Computed values

Compound, Space group, Case, Theory, Remark, Result
Zn7PdCa2, P-4m2, "neutral interstitial boron atom (B_{i}), 30-site supercell, all Δμ = 0 relative to the elemental phases", PBEsol, doubtful, ΔEf 1.34 eV
Ta2Zn3O8, C2/c, "antimony-on-zinc substitution (SbZn) (site 2 of 2), on 1 of 6 sublattice sites", PBEsol, doubtful: two programs disagree under PBEsol, substitution energy 3.15 eV
Al5Ni2Ta(100) surface, I4/mmm, t_film = 7.9 Å, HSE06, -, theoretical bandgap energy 0.00 eV
Pt2Pd9Cu, P4/mmm, "Cd substituting for Pd (site 4 of 4), 5.56% Cd", LDA, -, average DOS within approximately ±0.4 eV of the Fermi level 1.381 states/eV per atom
Ru3Ti2Sc, P4/mmm, -, PET-MAD-S 1.6 (machine-learned potential), -, single-crystal elastic constant C44 53.53 GPa; νH 0.283; longitudinal wave speed cL in a polycrystal 5.761 km/s; polycrystalline shear wave velocity 3.171 km/s; θD from the mean sound velocity 425.3 K
MnAu5Al, P4/mmm, "Co substituting for Mn, 1 in 4", r2SCAN, -, max. atomic spin moment ms 4.521 μ_B
Nb3AsS6, P21/m, -, PBEsol, -, mean atomic volume 17.7 Å3/atom
Pb3Se2Te, P2/m, "neutral selenium monovacancy (VSe) (site 3 of 3), 24-site supercell, all Δμ = 0 relative to the elemental phases", MS2, doubtful: it includes the strain energy of another functional's geometry, ΔEf 2.39 eV
MoVTi4, Amm2, -, r2SCAN+SOC, -, average DOS within approximately ±0.4 eV of the Fermi level 1.494 states/eV per atom
Hf2SSe3, P2/m, "2D form, 2-layer-thick film", HSE06+D3, -, conduction-band effective mass 0.36 mₑ
Ga4Al3Sb7, R3, "Cd substituting for Ga (site 2 of 2), 1 in 8", HSE06, doubtful: it includes the strain energy of another functional's geometry, substitution energy 1.00 eV
WTiO4, P21, "(001) surface, 15.2 Å film", WC, -, theoretical minimum vertical band gap 0.242 eV
InAl3As2Sb2, R3m, "neutral Sb-on-In antisite, 32-atom cell", r2SCAN, -, total magnetic moment per cell 0.074 μ_B; max. atomic spin moment ms 0.021 μ_B
LiB6C, Amm2, "Mg substituting for Li, 1 in 8", r2SCAN, -, lattice constant a 4.707 Å; length of lattice vector b 8.999 Å; lattice parameter c 5.640 Å; ⟨d⟩ from the doped site to its 12 NNs 2.403 Å; relative change in volume per atom 0.509 %
AlTa2C MAX phase, P63/mmc, -, OFR2, -, average DOS within approximately ±0.4 eV of the Fermi level 0.321 states/eV per atom
TiGe2O6, C222, -, revTPSS, -, formation energy from the elements -2.05 eV atom⁻¹
KInSbH, R3m, -, PBEsol, -, lowest optical phonon frequency at Γ (imaginary shown as negative) 76.13 cm^-1
InAlSc4N6, Cmmm, -, HSE06, -, formation energy from the elements -1.48 eV atom⁻¹
HgP2(001) surface, P43212, t_film = 4.9 Å, PBEsol, -, conduction band minimum below the vacuum level 3.65 eV
PbB4O7, Pmn21, "In substituting for Pb, 1 in 4", LDA, -, theoretical largest energy gap near the Fermi level 2.099 eV; theoretical energy separation between the highest filled and lowest empty states 0.000 eV
In2Ag6Au3, -, "thin film exposing the (001) face, around 10 Å in thickness, indices relative to the ordered structure's axes, outermost Ag exchanged for Co", PBEsol, -, average DOS within approximately ±0.2 eV of the Fermi level 0.806 states/eV per atom; spin polarisation of the electronic states near the Fermi level -61.45 %; max. atomic spin moment ms 1.497 μ_B
Cr2RhN, R3m, "(11-20) surface, 6.7 Å film", r2SCAN, doubtful, max. atomic spin moment ms 2.977 μ_B
Au2Nb, P6/mmm, "tungsten-on-niobium substitution (WNb), on 1 of 9 sublattice sites", vdW-DF2, doubtful: it includes the strain energy of another functional's geometry, substitution energy 1.91 eV
PtNbSi, Pnma, "copper-on-platinum substitution (CuPt), on 1 of 8 sublattice sites", PBEsol, -, average DOS within approximately ±0.4 eV of the Fermi level 0.531 states/eV per atom
Sc2FeSi2, Immm, -, PBEsol+DMFT, -, largest local d moment surviving at long times in the paramagnet 0.326 μ_B; largest instantaneous d-shell magnetic moment 1.785 μ_B; quasiparticle mass enhancement 1.201
Au3Pt, P-6m2, -, PBEsol, doubtful, average DOS within approximately ±0.4 eV of the Fermi level 0.404 states/eV per atom
TaZrSi(001) surface, I4/mmm, t_film = 14.6 Å, HSE03, -, theoretical bandgap energy 0.00 eV
Ba2TlPCl2, P-6m2, "(11-20) surface, 8.9 Å film", LAK, -, conduction band minimum below the vacuum level 2.28 eV
gamma-molybdenum monocarbide, -, "platinum-on-molybdenum substitution (PtMo), on 1 of 18 sublattice sites", PBEsol, -, substitution energy 2.93 eV
strontium pyrotantalate (Sr2Ta2O7), C2/m, -, r2SCAN, -, formation energy from the elements -3.25 eV atom⁻¹
Ga3Fe13, Amm2, -, PBEsol, -, formation energy from the elements -0.09 eV atom⁻¹
Pt2MnTa(100) surface, I4/mmm, t_film = 7.7 Å, PBEsol, -, average nearest-neighbor distance 2.684 Å; slab thickness between the outermost nuclei 6.282 Å; closest atom–atom distance 2.609 Å